DFT results

When the Mg₂Ni₃As (10-10) surface (No. 194) (4.3 Å thick) is calculated with HSEsol, the theoretical electronic band gap is 0.0 eV.